Simulation summary

formula  space group  functional  remark  energy of mixing ΔE$_{mix}$ (reference states: Co$_{3}$CuAl$_{3}$ and Ir$_{3}$CuAl$_{3}$, both in space group R3m) [meV atom⁻¹]
Co5IrCu2Al6  Pm  HSE06  doubtful: it includes the strain energy of another functional's geometry  -45.15